Calculated properties

Ga2AlSb3 (No. 186), V_{Al}^0, 36-atom host supercell, chemical potentials taken from the elemental phases
functional: DFT-PBEsol
remark: doubtful
defect formation enthalpy ΔHf: 2.0 eV

Ca2PtGe2 (No. 12), Sb_{Ge} (4-fold site), 1/12 substitution
functional: DFT-PBEsol
DOS near EF (about ±0.4 eV): 0.407 states/eV per atom